Within r2SCAN+D3(BJ)-ATM, YScO₄ (Cm) (remark: doubtful) is found to have an electron effective mass m* of 1.70 m_0.
K₂CdGeSe₄ (I4̄2m) was studied in DFT-PBEsol, where its bulk modulus B_0 equals 24 GPa.
RbNaAl₂Si₂ (P4mm) was studied in PET-OMat-S (machine-learned potential), where its lowest zone-centre optic mode frequency (negative when imaginary) equals 66.28 1/cm.
Nb₃Mo (Immm) was studied in DFT-HSE06, where its lowest zone-centre optic mode frequency (negative when imaginary) equals 169.5 1/cm.
Within rVV10, Y₂RuNi₃ (R3̄m) is found to have a ΔE_f of -0.40 eV per atom.
Within DFT-HSE06, MoCo₃ (Pm3̄m) (remark: doubtful) is found to have a calculated band gap E_g of 0.00 eV.
BaMgNF (P4/nmm) was studied in GLLB-SC (remark: doubtful), where its directionally averaged hole effective mass (harmonic mean) equals 2.191 m_0.
WP2 (C2/m) was studied in DFT-PBEsol, where its DOS within ~0.2 eV of E_F equals 0.275 states/eV per atom.
Within DFT-r2SCAN, ScAlO₃ (Pmc2₁) (on the lattice of YAlO3) is found to have a mean nearest-neighbour (NN) spacing of 1.897 angstrom and an average of the 8 shortest interatomic distances from the Sc site of 2.332 angstrom.
Ag4Au2In (Cm) was studied in DFT-PBEsol, where its DOS within ~0.4 eV of E_F equals 0.276 states/eV per atom, its Hill shear modulus equals 29.01 GPa, its Young's modulus (Voigt–Reuss–Hill average) equals 80.72 GPa, its highest Gamma-point phonon wavenumber of the calculated cell equals 152.1 1/cm, its formation energy referenced to the C2/m phases of Ag₆In and Au₆In equals -41.33 meV/atom and its ν_H equals 0.392.
Sc₃TiIn₄ (I4/mmm) (on the lattice of LuSc3In4) was studied in DFT-PBEsol, where its net spin moment equals 0.25 μ_B/atom.
Measurements on MgH2 (TiO2 type, P42/mnm) at ambient pressure find a bulk modulus of 45 GPa. Within DFT-r2SCAN, α-MgH₂ (at 1.5 GPa) is found to have a bulk modulus B_0 of 59 GPa.
Within rSCAN, Co₂Al₃ (I4/mmm) (remark: doubtful: it includes the strain energy of another functional's geometry) is found to have a ΔE_f of -0.49 eV per atom.
Within DFT-r2SCAN, Ag₂B₂TeS₂Se (C2) (+3.6% biaxial strain in the (001) plane) is found to have a distance from sulfur to the furthest atom in its first coordination sphere of 1.955 angstrom and a strain component in the direction normal to (001) of -3.489 %.
Within DFT-HSE06, ScAlN₂ (Pmmn) is found to have a calculated lowest direct bandgap of 2.041 eV.
Within HISS, Mg3Ca (Fm-3m) is found to have a calculated band gap E_g of 0.00 eV.